Ir(cyclo[CCHCHCHCH]) adsorbed on Ir(111) / rev-vdW-DF2 / shortest bond from adsorbate Ir to surface Ir 2.43 Å / shortest bond from adsorbate C to surface Ir 2.15 Å / Ir-C bond length within the adsorbate 1.96 Å / longest C-C bond length within the adsorbate 1.51 Å